First-principles data

| crystal | case | method | remark | result |
|---|---|---|---|---|
| clean Si(001)-(2×1) apart from the reaction site | reaction BH2* → BH* + H* (decomposition of an adsorbed fragment; the group's H moves to a surface Si atom that is three or more bonds from its site, and its B atom bonds to a surface Ge atom that is bonded to its site) at the two atoms of one dimer (Ge-BH2 and Ge-H), surface supercell of 2.36 nm² | HSE06-D3(BJ)//r2SCAN+rVV10 | not checked against measurements; the surface rearranged as it relaxed | ΔEr (product at best site found) -0.83 eV |
| O vacancy with 2 added H atoms near the monoclinic HfO2(001)/amorphous SiO2 interface | z = 0.5 Å into m-HfO2, with z = 0 at interface 2 | HSE06 | one site in one model; a metastable level; a nearby site is lower; a lower state of another sort isn't counted; this method missed its lab check | height of the +2/+1 charge-state transition level above the valence band maximum of monoclinic HfO2 4.21 eV |